Simulation summary

The band of the C-H stretch of CH bonded to two C and three Mo (mixed with the C-H stretch of CH bonded to two C, Mo and Pt; the higher in wavenumber of 2 such; one mode per cell) at the reacting site after the step Pt(MeCp)Me3 → Pt(MeCp)Me2* + Me* on bare Mo(110) (1.1 nm² cell) was studied in GGA-PBEsol (remark: other bonds also changed, which the equation doesn't show; the product may have lower forms), where its mean length of the stretching bonds equals 1.108 Å.